Computed values

Calculations on interstitial Pd in rhombohedral BaTiO3 in R3m with r2SCAN yield a dNN(Pd–O) at q = +4 of 1.95 Å, a dNN(Pd–O) at q = +3 of 1.94 Å, a dNN(Pd–O) at q = +2 of 2.01 Å, a dNN(Pd–O) at q = +1 of 2.13 Å and a dNN(Pd–O) at q = 0 of 1.98 Å.
With HSE06, we obtain for Pd_Zr in zircon (ZrSiO4) (remark: this charge state isn't settled) a dNN(Pd–O) at q = +2 of 1.90 Å, a palladium displacement from the lattice site in the +2 charge state of 0.46 Å, a dNN(Pd–O) at q = 0 of 1.93 Å, a palladium displacement from the lattice site in the 0 charge state of 0.47 Å, a dNN(Pd–O) at q = -1 of 2.01 Å and a palladium displacement from the lattice site in the -1 charge state of 0.39 Å.